GGA-PBEsol gives MnAl2O4 spinel in Fd-3m (-1.6% biaxial strain in the (001) plane) a computed band gap of 2.28 eV.
B3LYP gives half-Heusler ZrCoBi (uniaxial strain ∥ [110]: +1.5%) a computed band gap of 1.83 eV.
GGA-PBE gives Sn3SiC4 in P-43m (+1% biaxial strain in the (001) plane) a computed band gap of 1.58 eV.
GGA-PBEsol predicts that AgAuAl in R3m, no. 160 (fixed AgCuAl cell) has a computed band gap of 0.00 eV.
HSE06@PBE gives a 2D sheet of ordered SnPbS1.5Te0.5 a computed band gap of 0.47 eV.
HSE06@PBE gives ordered W0.5Mo0.5Te2 in P-6m2, no. 187 a computed band gap of 1.12 eV.
PBE+D3(BJ) gives InGa2N3 in Cm, no. 8 ((001)-plane biaxial strain: +3%, cell clamped out of plane) a computed band gap of 0.56 eV.
SCAN gives Mg2AgCd in Fm-3m, no. 225 a computed band gap of 0.00 eV.